Computed values

Q: What does r²SCAN+rVV10 give for SrSnSe2 (C2/c, monoclinic)?
A: The atomic volume is 29.7 Å^3/atom.

Q: What does r²SCAN+rVV10, for the best-conducting or the mean polarisation give for MgHf3S6 (I41/amd) (remark: above a zero of ε1 at 1.51 eV that is too damped to count)?
A: The lowest plasmon energy (best-conducting or mean polarization) is 19.81 eV.

Task: estimate the DFT-r2SCAN result for Ti3B4N (R-3m, rhombohedral) (spin-orbit: if heavy).
Answer: phonon-limited resistivity at 300 K along the most conductive direction (r2SCAN, with any spin-orbit correction) 17.67 μΩ·cm, maximum-to-minimum directional resistivity ratio from r2SCAN with any spin-orbit coupling correction 1.38, phonon-limited resistivity at 77 K from the Ziman formula (r2SCAN, including any spin-orbit correction) 1.06 μΩ·cm, temperature coefficient of the phonon-limited resistivity at 300 K 0.482 % per K, electron transport relaxation time τtr at 300 K (Drude model, r2SCAN, incl. any SOC correction) 10.1 fs and r²SCAN intraband plasma frequency with spin-orbit coupling correction, if any 4.73 eV

Task: estimate the r²SCAN+rVV10 result for YAsO3 (P2_1/c, monoclinic).
Answer: shear modulus G 32 GPa and Young's modulus E 85 GPa

Q: What does Boltzmann transport with scattering in proportion to the density of states (r²SCAN's bands fitted to HSE06's, with spin-orbit coupling) give for CsCu2Br3 (Cmcm, orthorhombic) (temperature: 600, bands: hse06, doping: 21)?
A: The p-type Seebeck coefficient S (p = 10²¹ cm⁻³, T = 600 K, τ⁻¹ ∝ DOS) is 51 μV K⁻¹.

Q: What does r²SCAN+U give for Ba2CuNbO6 (Fm-3m, cubic)?
A: The frequency of the highest optical mode at q = 0 neglecting LO–TO splitting is 732 1/cm, the fraction of the total IR intensity in the strongest line is 62 %, the IIR of the most intense line is 12182 km/mol per formula unit, the total integrated infrared absorption intensity per unit volume is 148.65 km/mol per Å³ and the strongest IR peak wavenumber is 240 1/cm.

Task: estimate the DFT-HSE06 result for β-Ge3N4 (P63/m).
Answer: net spin moment 0.00 Bohr magnetons per atom

Q: What does r²SCANh give for TaWSi4 (F222)?
A: The density is 9.46 g/cm^3 and the E_compound − E_competing phases is 116 meV atom⁻¹.

Task: estimate the DFT-PBEsol result for Zr3Mo3GeC5 (R3m, rhombohedral).
Answer: density 7.87 g/cm^3 and DOS at the Fermi level 0.35 per eV per atom

Task: estimate the r²SCAN+rVV10 result for PbPoO3 (R3c, rhombohedral).
Answer: formation energy from the elements -1.17 eV per atom

Task: estimate the DFT-HSE06 result for divanadium pentoxide (V2O5) (P4/n, tetragonal).
Answer: calculated electronic band gap 2.56 eV
When V2O5 (Pmmn) is measured, the band gap is 2.24 eV (single crystal).

Task: estimate the the Boltzmann equation for a metal (on r²SCAN's electron-phonon coupling, with PBEsol's spin-orbit correction) result for Th3PaC4 (C2/m, monoclinic) (spin-orbit: if heavy).
Answer: phonon-limited electrical resistivity at 300 K (r2SCAN, including any spin-orbit correction) 87.26 μΩ·cm, phonon-limited resistivity at 300 K along the most conductive direction (r2SCAN, with any spin-orbit correction) 75.98 μΩ·cm, maximum-to-minimum directional resistivity ratio from r2SCAN with any spin-orbit coupling correction 1.36, electronic mean free path ℓ at T = 300 K from r²SCAN, with any spin–orbit coupling correction included 2.7 nm, electron transport relaxation time τtr at 300 K (Drude model, r2SCAN, incl. any SOC correction) 6.1 fs and electrical resistivity of a square nanowire 8 nm wide at 300 K (r2SCAN, with any SOC correction) 101.8 μΩ·cm